Calculated properties

* MgPb in P-6m2: revTPSS mean density of states in a window of roughly ±0.2 eV centred on EF 0.472 states/eV per atom